DFT results

At the r²SCAN level, double perovskite DySr₂SbO₆ shows an electron effective mass of 0.43 m₀.
At the r2SCAN+rVV10 level, TiLa₃Sb₅ in P6₃/mcm shows an occupied Sb 5s band center relative to the Fermi level of -9.24 eV, an occupation n_5p per Sb atom of 3.5 and an occupied Sb 5p band center relative to the Fermi level of -2.49 eV.